compound	space group	case	method	DOS near E$_F$ (about ±0.4 eV) [states/eV per atom]
Ti$_3$N	P6$_3$22, hexagonal	neutral missing Ti atom, supercell size: 24 atoms	DFT-r2SCAN	0.804